tetragonal Ca4ScGa5O13 in No. 82 by r²SCAN => calculated electronic band gap 3.80 eV
trigonal MgCd2S3 in No. 164 by DFT-LDA => calculated electronic band gap 0.71 eV
dolomite-type BaB2SnO6 by DSH => calculated electronic band gap 7.83 eV
Ba3SrNb2O9 in P-3m1, +1% uniaxial strain along [11-20] by DD-RSH-CAM => calculated electronic band gap 5.69 eV
rhombohedral thallous nitrate in No. 160 by HSE12s => calculated electronic band gap 5.10 eV
hexagonal AgCuAl2O4 in No. 187, biaxially strained by -2.4% in the (0001) plane by HSE => calculated electronic band gap 2.43 eV
rhombohedral Ba2IrCu in No. 160, pressurized to 1 GPa by SOGGA11 => calculated electronic band gap 0.00 eV
hexagonal Ti3Cu3SiGe2 in No. 189 by r2SCAN+D3(BJ) => calculated electronic band gap 0.00 eV
tetragonal Cs2ZnCl2Br2 in No. 139, at the lattice parameters of Cs2CdCl2Br2 by r2SCAN0+SOC => calculated electronic band gap 5.23 eV
monoclinic Na2In2OSe3 in No. 5 by r2SCAN+D4 => calculated electronic band gap 1.76 eV
tetragonal Mg5Ni in No. 123 by WC => calculated electronic band gap 0.00 eV
monoclinic Bi2Se2IBr in No. 6, under uniaxial strain of +1.6% in the [001] direction by r2SCAN+D3(BJ) => calculated electronic band gap 1.52 eV
Ni7Ge in Fm-3m by r²SCAN => calculated electronic band gap 0.00 eV
orthorhombic AsN2F5 in No. 71 by DSH+SOC => calculated electronic band gap 11.42 eV
cubic Co3Si in No. 225 by r2SCAN+rVV10 => calculated electronic band gap 0.00 eV; vs experiment: Co3Si (phase not stated): band gap 0 eV (metallic, no gap)
LaMgNi2Ga2 in C2/m by r²SCAN => calculated electronic band gap 0.00 eV